{"formula": "MgO", "sg": "Fm-3m", "case": "B on Mg's site next to interstitial H, charge +1, spin 1/2, about Cs symmetry, nucleus: B with 3 O at 1.47 to 1.51 Å, 1 H at 1.56 Å and 3 Mg at 2.49 to 2.52 Å, part of the defect and with the most spin", "xc": "r2SCAN on HSE06 geometries", "remark": "this charge is never the stable one", "CQ(¹¹B) [MHz]": -0.72, "local spin population from Voronoi analysis [electrons]": 0.334}
{"formula": "hexagonal boron nitride", "case": "silicon incorporated on the boron sublattice neighboring a nitrogen vacancy (Si(B)–V(N)), at the measured lattice, charge +1, spin 1/2, about C2 symmetry, nucleus: B with 2 N at 1.41 to 1.42 Å, with the most spin, mean of 2 alike", "xc": "DD-PBE0 on HSE06 geometries", "remark": "the sign means little, as η is near 1", "CQ(¹¹B) [MHz]": 3.36}
{"formula": "α-quartz silicon(IV) oxide", "sg": "P3_221", "case": "boron incorporated on the silicon sublattice neighboring the sodium interstitial (B(Si)–Na(i)), charge -1, spin 1/2, about C1 symmetry, nucleus: B with 4 O at 1.44 to 1.51 Å, part of the defect, 5.3 Å from the atom with the most spin", "xc": "HSE06", "remark": "this charge is never the stable one", "CQ(¹¹B) [MHz]": -0.72, "asymmetry parameter η": 0.57, "local spin population from Voronoi analysis [electrons]": 0.000}
{"formula": "beta-trisilicon tetranitride", "case": "boron incorporated on the silicon sublattice neighboring magnesium incorporated on the silicon sublattice (B(Si)–Mg(Si)), charge -2, spin 1/2, about Cs symmetry, nucleus: B with 4 N at 1.56 to 1.63 Å, part of the defect, 1.56 Å from the atom with the most spin", "xc": "r2SCAN on HSE06 geometries", "CQ(¹¹B) [MHz]": 0.40, "local spin population from Voronoi analysis [electrons]": -0.013}